Calculated properties

formula; symmetry; functional; mean atomic volume [Å³/atom]
Zn10Ge4Si5P16Te4; #82; r2SCANh; 20.9